Relaxed structures from a DFT study of O on Sb's site at the Al core of the 90° Shockley partial in AlSb (F-43m)

They can include metastable forms and reference structures, such as a clean host or a free molecule. Learned potentials proposed many of the starting structures, and made any amorphous part.

The defect in the dipole's cell (Al288OSb287, net moment 1 μB), relaxed in r2SCAN:
576
Lattice="21.3824 -21.4636 0.0156 23.9224 21.4636 -0.0279 0 0 17.4789" pbc="T T T"
Sb 22.252 -18.332 0.015
Al 24.753 -17.431 0.023
Sb 24.641 -14.756 0.016
Sb 17.072 -14.735 0.02
Al 19.601 -13.843 0.019
Al 27.133 -13.829 0.017
Sb 11.954 -11.166 0.036
Sb 19.561 -11.161 0.019
Sb 27.097 -11.166 0.012
Al 22.091 -10.278 0.015
Al 14.479 -10.215 0.034
Sb 22.121 -7.599 0.018
Sb 29.624 -7.639 0.009
Sb 14.5 -7.499 0.044
Al 32.128 -6.754 0.025
Al 9.364 -6.674 0.032
Al 17.07 -6.669 0.027
Al 24.647 -6.706 0.012
Sb 32.172 -4.087 0.019
Sb 9.266 -3.996 0.038
Sb 17.192 -3.983 0.033
Sb 24.767 -4.029 0.015
Al 4.165 -3.12 0.019
Al 19.77 -3.118 0.02
Al 27.294 -3.123 0.003
Sb 20.116 -0.452 0.021
Al 8.585 0.443 0.032
Al 1.221 0.457 0.021
Al 22.664 0.465 0.007
Al 15.206 0.798 0.015
Sb 23.04 3.126 0
Sb 30.669 3.093 -0.004
Sb 38.588 3.093 0.012
Al 25.583 4.033 0.005
Al 41.109 4.047 -0.007
Sb 33.325 6.635 0.033
Sb 25.699 6.711 0.005
Sb 18.241 6.79 -0.003
Al 20.743 7.649 -0.003
Al 28.235 7.601 0.012
Al 35.865 7.579 0.007
Sb 20.742 10.308 0.003
Sb 28.269 10.283 0.007
Al 15.723 11.133 0.021
Al 23.245 11.201 -0.003
Al 30.801 11.175 0.02
Sb 23.19 13.873 -0.008
Sb 30.765 13.86 0.006
Al 18.182 14.683 -0.012
Al 25.699 14.766 -0.007
Sb 25.575 17.44 -0.019
Al 20.544 18.319 -0.017
Sb 3.768 -0.454 0.082
Al 33.284 3.918 0.075
Sb 15.691 13.787 0.062
Al 34.688 -3.282 0.183
Al 12.704 1.168 0.285
Sb 35.197 -0.667 0.66
Sb 37.847 -0.652 1.92
Sb 31.282 -0.495 2.129
Sb 11.999 3.056 2.085
Al 14.401 4.162 2.091
Al 9.498 7.591 2.145
Sb 18.491 -18.314 2.195
Al 21.004 -17.414 2.201
Sb 20.876 -14.74 2.2
Sb 28.382 -14.749 2.183
Al 15.749 -13.88 2.203
Al 23.39 -13.853 2.198
Sb 15.744 -11.172 2.204
Sb 23.346 -11.178 2.196
Sb 30.842 -11.215 2.18
Al 33.35 -10.36 2.185
Al 18.286 -10.272 2.206
Al 25.858 -10.282 2.198
Al 10.695 -10.219 2.224
Sb 33.334 -7.716 2.188
Sb 18.322 -7.58 2.214
Sb 25.881 -7.61 2.194
Sb 10.695 -7.498 2.226
Al 20.869 -6.703 2.204
Al 28.397 -6.733 2.189
Al 13.214 -6.485 2.204
Sb 28.487 -4.056 2.186
Sb 5.476 -4.002 2.213
Sb 20.996 -4.021 2.211
Sb 13.223 -3.722 2.197
Al 38.247 -3.287 2.177
Al 30.997 -3.173 2.2
Al 15.884 -3.058 2.188
Al 23.544 -3.119 2.197
Sb 16.311 -0.387 2.167
Sb 23.854 -0.449 2.198
Al 5.079 0.454 2.243
Al 18.913 0.48 2.203
Al 26.406 0.467 2.157
Al 42.807 0.483 2.158
Sb 4.624 3.115 2.187
Sb 19.312 3.138 2.186
Sb 26.832 3.127 2.19
Al 37.176 3.893 2.19
Al 21.834 4.033 2.19
Al 29.415 4.004 2.193
Al 7.096 4.052 2.166
Sb 37.131 6.617 2.182
Sb 21.94 6.709 2.187
Sb 29.506 6.694 2.196
Sb 14.463 6.8 2.175
Al 16.979 7.622 2.182
Al 24.456 7.616 2.189
Al 32.065 7.563 2.226
Sb 16.979 10.273 2.201
Sb 24.488 10.295 2.187
Sb 32.094 10.276 2.206
Al 19.477 11.17 2.188
Al 27.009 11.194 2.19
Sb 19.43 13.835 2.185
Sb 26.974 13.875 2.183
Al 21.922 14.746 2.179
Al 29.497 14.781 2.194
Sb 21.8 17.418 2.166
Al 24.287 18.333 2.167
Sb 23.94 21.005 2.174
Al 35.826 -6.854 2.288
Al 8.002 -3.066 2.266
Sb 34.528 3.024 2.308
Sb 35.787 -4.205 2.394
Sb 7.669 -0.395 2.373
Al 33.748 0.442 2.6
Al 38.909 0.454 4.205
Sb 41.496 -0.455 4.27
Al 30.087 0.449 4.283
Sb 15.616 3.328 4.325
Al 10.797 4.016 4.345
Al 41.105 4.035 4.343
Sb 10.759 6.688 4.304
Al 20.542 18.34 4.34
Sb 22.263 -18.33 4.384
Al 24.764 -17.433 4.386
Sb 24.637 -14.763 4.381
Sb 17.067 -14.748 4.38
Al 19.598 -13.854 4.382
Al 27.139 -13.876 4.377
Sb 11.956 -11.181 4.398
Sb 19.564 -11.172 4.383
Sb 27.084 -11.21 4.376
Al 22.093 -10.286 4.381
Al 29.591 -10.348 4.366
Al 14.478 -10.218 4.376
Sb 29.577 -7.693 4.373
Sb 22.128 -7.608 4.38
Sb 14.49 -7.501 4.366
Al 32.092 -6.896 4.374
Al 24.651 -6.708 4.377
Al 17.053 -6.645 4.389
Al 9.433 -6.535 4.415
Sb 32.078 -4.262 4.362
Sb 39.477 -4.096 4.387
Sb 24.772 -4.033 4.375
Sb 17.143 -3.946 4.395
Sb 9.454 -3.81 4.429
Al 4.14 -3.134 4.39
Al 19.739 -3.105 4.388
Al 27.298 -3.137 4.371
Sb 3.778 -0.463 4.378
Sb 27.573 -0.463 4.353
Sb 20.066 -0.434 4.423
Al 1.255 0.465 4.36
Al 22.646 0.466 4.393
Al 15.671 0.723 4.45
Sb 23.045 3.127 4.378
Sb 30.662 3.088 4.401
Sb 38.564 3.115 4.352
Sb 8.297 3.189 4.367
Al 25.588 4.038 4.372
Al 18.158 4.101 4.369
Sb 33.323 6.638 4.438
Sb 25.708 6.719 4.374
Sb 18.206 6.75 4.374
Al 13.224 7.636 4.365
Al 20.716 7.618 4.371
Al 28.246 7.619 4.375
Al 35.87 7.566 4.376
Sb 13.211 10.282 4.371
Sb 20.727 10.281 4.369
Sb 28.291 10.309 4.373
Al 15.729 11.108 4.395
Al 23.231 11.184 4.372
Al 30.827 11.224 4.381
Sb 15.71 13.754 4.43
Sb 23.18 13.856 4.365
Sb 30.828 13.929 4.375
Al 18.181 14.699 4.377
Al 25.687 14.753 4.366
Sb 25.558 17.426 4.354
Al 12.063 -2.75 4.491
Al 33.289 3.928 4.495
Al 34.502 -3.311 4.573
Al 8.893 0.587 4.609
O 12.195 -1.064 4.772
Sb 33.993 -0.689 5.089
Al 11.265 0.123 5.612
Sb 31.359 -0.672 6.332
Sb 37.916 -0.506 6.444
Sb 12.009 2.85 6.39
Sb 30.845 -11.221 6.545
Al 30.959 -3.304 6.542
Al 38.215 -3.188 6.549
Al 42.769 0.466 6.464
Sb 14.439 6.719 6.539
Al 9.51 7.577 6.497
Sb 19.437 13.807 6.548
Al 21.919 14.751 6.546
Sb 21.8 17.429 6.529
Al 24.289 18.343 6.536
Sb 23.948 21.019 6.508
Sb 18.466 -18.326 6.559
Al 20.989 -17.428 6.567
Sb 20.864 -14.751 6.57
Sb 28.385 -14.746 6.567
Al 23.383 -13.866 6.568
Al 15.796 -13.834 6.566
Sb 23.336 -11.19 6.568
Sb 15.766 -11.142 6.555
Al 18.304 -10.259 6.563
Al 25.848 -10.298 6.559
Al 33.342 -10.335 6.574
Al 10.691 -10.24 6.583
Sb 33.33 -7.686 6.584
Sb 18.339 -7.574 6.556
Sb 25.865 -7.629 6.564
Sb 10.694 -7.53 6.587
Al 35.837 -6.855 6.623
Al 28.383 -6.775 6.564
Al 20.884 -6.699 6.561
Al 13.241 -6.607 6.58
Sb 28.445 -4.108 6.564
Sb 5.445 -4.033 6.574
Sb 21.014 -4.021 6.554
Sb 13.278 -3.912 6.6
Al 7.954 -3.079 6.574
Al 15.875 -3.073 6.606
Al 23.563 -3.119 6.561
Sb 23.902 -0.452 6.555
Sb 7.417 -0.441 6.609
Al 4.921 0.451 6.588
Al 18.816 0.47 6.619
Al 26.441 0.474 6.555
Sb 4.619 3.125 6.556
Sb 19.285 3.124 6.564
Sb 26.823 3.136 6.563
Al 21.815 4.023 6.56
Al 29.389 4.026 6.562
Al 37.278 4.016 6.573
Al 7.1 4.054 6.568
Al 14.362 4.058 6.551
Sb 21.932 6.701 6.559
Sb 29.495 6.709 6.566
Sb 37.193 6.704 6.558
Al 16.95 7.583 6.566
Al 24.451 7.604 6.559
Al 32.045 7.593 6.595
Sb 16.97 10.24 6.576
Sb 24.482 10.283 6.557
Sb 32.082 10.291 6.572
Al 19.471 11.143 6.555
Al 27.004 11.178 6.559
Sb 26.961 13.857 6.551
Al 29.482 14.756 6.555
Sb 35.803 -4.205 6.682
Sb 34.741 3.083 6.678
Sb 16.162 -0.378 6.776
Al 35.474 0.489 6.948
Sb 11.131 -0.484 8.32
Al 39.135 0.439 8.605
Al 10.825 3.975 8.556
Al 27.138 -13.831 8.736
Sb 27.099 -11.167 8.744
Al 29.619 -10.316 8.734
Sb 14.534 -7.572 8.733
Sb 29.627 -7.643 8.75
Al 17.085 -6.685 8.748
Sb 39.476 -4.124 8.707
Sb 17.214 -4.002 8.74
Sb 24.784 -4.022 8.748
Al 11.779 -3.062 8.703
Al 19.785 -3.125 8.746
Sb 20.157 -0.462 8.727
Sb 27.762 -0.461 8.671
Sb 41.647 -0.462 8.683
Al 30.363 0.445 8.656
Al 22.697 0.461 8.73
Sb 8.339 3.102 8.723
Sb 23.043 3.125 8.745
Sb 30.704 3.107 8.717
Sb 38.587 3.088 8.747
Sb 15.653 3.282 8.731
Al 41.108 4.043 8.73
Al 18.144 4.102 8.75
Sb 10.748 6.654 8.655
Sb 25.698 6.71 8.748
Sb 18.215 6.75 8.749
Al 13.215 7.607 8.719
Al 20.717 7.628 8.744
Al 35.873 7.579 8.745
Sb 13.21 10.255 8.731
Sb 20.73 10.292 8.745
Sb 28.265 10.276 8.749
Al 23.234 11.194 8.74
Sb 23.184 13.868 8.734
Sb 30.76 13.852 8.748
Al 18.18 14.678 8.724
Al 25.694 14.764 8.736
Sb 25.57 17.439 8.726
Al 20.544 18.32 8.715
Sb 22.257 -18.331 8.753
Al 24.76 -17.433 8.755
Sb 24.645 -14.756 8.752
Sb 17.071 -14.738 8.756
Al 19.6 -13.843 8.756
Sb 11.957 -11.173 8.772
Sb 19.562 -11.16 8.754
Al 14.496 -10.264 8.752
Al 22.092 -10.276 8.752
Sb 22.126 -7.595 8.752
Al 32.132 -6.757 8.765
Al 9.357 -6.684 8.775
Al 24.654 -6.702 8.75
Sb 32.186 -4.083 8.768
Sb 9.257 -4.011 8.775
Al 4.159 -3.121 8.765
Al 27.319 -3.124 8.75
Sb 3.784 -0.452 8.809
Al 8.657 0.414 8.787
Al 1.232 0.458 8.754
Al 33.309 3.949 8.813
Al 25.584 4.033 8.75
Sb 33.33 6.654 8.769
Al 28.235 7.595 8.757
Al 15.72 11.11 8.758
Al 30.796 11.168 8.762
Sb 15.696 13.761 8.789
Al 34.711 -3.291 8.917
Al 15.07 0.713 9.06
Sb 35.248 -0.677 9.373
Al 12.715 0.632 10.13
Sb 37.864 -0.663 10.67
Sb 13.318 -3.918 10.813
Sb 11.96 3.14 10.808
Sb 18.487 -18.311 10.935
Al 21.003 -17.411 10.938
Sb 20.875 -14.736 10.939
Sb 28.38 -14.729 10.909
Al 15.756 -13.882 10.945
Al 23.391 -13.849 10.933
Sb 15.751 -11.179 10.946
Sb 23.347 -11.172 10.935
Sb 30.847 -11.238 10.909
Al 18.291 -10.273 10.944
Al 25.86 -10.277 10.932
Al 33.341 -10.349 10.925
Sb 33.325 -7.704 10.939
Sb 18.331 -7.582 10.947
Sb 25.886 -7.603 10.934
Al 20.877 -6.701 10.94
Al 28.404 -6.724 10.93
Al 13.257 -6.617 10.889
Sb 21.014 -4.019 10.941
Sb 28.509 -4.045 10.937
Al 38.258 -3.302 10.912
Al 15.953 -3.071 10.91
Al 23.565 -3.115 10.934
Sb 31.358 -0.485 10.919
Sb 16.551 -0.448 10.947
Sb 23.936 -0.45 10.905
Al 19.043 0.454 10.946
Al 26.511 0.452 10.881
Al 42.79 0.483 10.887
Sb 4.629 3.119 10.922
Sb 19.314 3.124 10.926
Sb 26.857 3.121 10.919
Al 37.181 3.9 10.928
Al 21.825 4.034 10.931
Al 29.437 3.986 10.939
Al 7.093 4.079 10.871
Al 14.391 4.157 10.886
Sb 37.139 6.621 10.923
Sb 21.938 6.708 10.927
Sb 29.515 6.68 10.932
Sb 14.459 6.796 10.92
Al 9.513 7.559 10.851
Al 16.971 7.617 10.931
Al 24.453 7.616 10.931
Sb 16.977 10.268 10.945
Sb 24.485 10.294 10.927
Sb 32.092 10.267 10.945
Al 19.472 11.168 10.929
Al 27.007 11.193 10.93
Sb 19.426 13.834 10.925
Sb 26.972 13.874 10.924
Al 21.916 14.747 10.919
Al 29.496 14.78 10.934
Sb 21.792 17.42 10.905
Al 24.279 18.335 10.907
Sb 23.927 21.008 10.899
Al 10.694 -10.238 10.963
Sb 10.701 -7.525 10.956
Al 35.833 -6.887 11.01
Sb 5.479 -4.002 10.957
Al 31.026 -3.16 10.961
Al 8.006 -3.059 10.992
Al 5.075 0.457 10.979
Sb 34.542 3.049 11.037
Al 32.069 7.558 10.971
Sb 35.814 -4.251 11.104
Sb 7.663 -0.387 11.114
Al 33.852 0.453 11.309
Sb 12.798 -0.432 12.654
Al 12.156 -3.017 13.044
Sb 41.492 -0.452 13.011
Al 38.899 0.452 12.967
Sb 15.576 3.128 13.039
Al 10.763 4.056 13.04
Sb 22.263 -18.325 13.121
Al 24.765 -17.425 13.121
Sb 24.638 -14.755 13.118
Sb 17.065 -14.743 13.13
Al 27.139 -13.862 13.109
Al 19.597 -13.849 13.124
Sb 11.96 -11.187 13.139
Sb 19.563 -11.166 13.128
Sb 27.088 -11.196 13.114
Al 22.093 -10.28 13.123
Al 29.599 -10.341 13.094
Al 14.485 -10.232 13.125
Sb 29.588 -7.681 13.112
Sb 22.127 -7.6 13.125
Sb 14.504 -7.522 13.111
Al 32.092 -6.839 13.123
Al 17.067 -6.661 13.131
Al 24.654 -6.702 13.121
Al 9.448 -6.544 13.143
Sb 32.111 -4.203 13.137
Sb 39.475 -4.095 13.134
Sb 17.171 -3.971 13.134
Sb 24.782 -4.026 13.12
Sb 9.473 -3.808 13.149
Al 4.135 -3.133 13.127
Al 19.764 -3.109 13.124
Al 27.313 -3.127 13.125
Sb 3.753 -0.463 13.102
Sb 27.635 -0.46 13.109
Al 15.285 0.448 13.091
Al 30.185 0.409 13.146
Al 1.234 0.467 13.09
Al 22.735 0.458 13.116
Sb 23.069 3.126 13.103
Sb 30.673 3.074 13.149
Sb 38.559 3.115 13.097
Sb 8.248 3.265 13.109
Al 18.079 4.025 13.097
Al 25.607 4.033 13.105
Al 41.099 4.037 13.088
Sb 10.751 6.72 13.055
Sb 18.184 6.694 13.11
Sb 25.719 6.716 13.107
Al 20.691 7.594 13.109
Al 28.255 7.614 13.11
Al 35.872 7.562 13.118
Al 13.222 7.656 13.095
Sb 13.208 10.299 13.109
Sb 20.717 10.264 13.108
Sb 28.296 10.306 13.109
Al 15.729 11.117 13.136
Al 23.221 11.176 13.111
Al 30.832 11.221 13.12
Sb 23.173 13.851 13.104
Sb 30.836 13.929 13.111
Al 18.178 14.702 13.117
Al 25.681 14.75 13.105
Sb 25.553 17.424 13.093
Al 20.537 18.343 13.081
Sb 20.188 -0.451 13.155
Al 33.29 3.918 13.238
Sb 33.328 6.63 13.18
Sb 15.707 13.761 13.174
Al 34.574 -3.302 13.267
Al 8.747 0.665 13.374
Sb 34.244 -0.702 13.655
Al 11.111 0.589 14.406
Sb 31.488 -0.572 15.235
Sb 37.95 -0.5 15.229
Al 42.766 0.466 15.207
Al 14.441 4.081 15.226
Al 9.495 7.604 15.239
Sb 23.944 21.021 15.248
Sb 18.465 -18.325 15.301
Al 20.988 -17.426 15.306
Sb 20.867 -14.748 15.311
Sb 28.371 -14.715 15.316
Al 23.385 -13.861 15.308
Al 15.789 -13.825 15.318
Sb 23.34 -11.184 15.308
Sb 30.842 -11.2 15.285
Sb 15.757 -11.126 15.32
Al 18.3 -10.256 15.313
Al 25.853 -10.29 15.301
Al 33.342 -10.318 15.31
Al 10.695 -10.236 15.321
Sb 33.33 -7.671 15.321
Sb 18.331 -7.571 15.315
Sb 25.873 -7.619 15.306
Sb 10.704 -7.521 15.324
Al 20.878 -6.697 15.31
Al 28.391 -6.75 15.302
Al 13.254 -6.595 15.315
Sb 28.479 -4.082 15.312
Sb 5.459 -4.03 15.303
Sb 21.007 -4.02 15.308
Sb 13.313 -3.884 15.322
Al 30.973 -3.17 15.298
Al 38.219 -3.182 15.301
Al 7.971 -3.066 15.311
Al 15.93 -3.053 15.341
Al 23.558 -3.119 15.304
Sb 23.903 -0.453 15.316
Al 4.859 0.454 15.326
Al 18.909 0.466 15.316
Al 26.439 0.467 15.296
Sb 4.605 3.131 15.301
Sb 11.976 3.071 15.26
Sb 19.313 3.125 15.276
Sb 26.829 3.131 15.302
Al 21.833 4.026 15.28
Al 29.396 4.025 15.305
Al 37.264 4.007 15.319
Al 7.072 4.094 15.321
Sb 14.448 6.738 15.261
Sb 21.941 6.704 15.29
Sb 29.499 6.71 15.305
Sb 37.19 6.699 15.303
Al 16.959 7.598 15.29
Al 24.459 7.606 15.29
Al 32.05 7.589 15.336
Sb 16.972 10.254 15.317
Sb 24.487 10.284 15.292
Sb 32.087 10.29 15.312
Al 19.474 11.149 15.292
Al 27.008 11.179 15.293
Sb 19.436 13.811 15.288
Sb 26.965 13.859 15.286
Al 21.918 14.754 15.285
Al 29.488 14.758 15.289
Sb 21.796 17.432 15.27
Al 24.286 18.344 15.275
Al 35.836 -6.835 15.368
Sb 35.804 -4.189 15.429
Sb 7.34 -0.444 15.355
Sb 16.334 -0.387 15.377
Sb 34.732 3.06 15.422
Al 35.481 0.465 15.663
Sb 10.991 -0.557 16.882
Al 11.801 -3.065 17.426
Sb 41.667 -0.463 17.438
Al 30.219 0.432 17.363
Al 39.166 0.452 17.367
Sb 15.742 3.373 17.431
Al 10.78 4.097 17.431
Sb 10.737 6.746 17.426
Al 13.233 7.621 17.449
Al 29.613 -10.308 17.477
Sb 39.474 -4.122 17.458
Sb 27.65 -0.458 17.468
Sb 8.328 3.129 17.467
Al 18.231 4.152 17.464
Sb 13.218 10.267 17.462
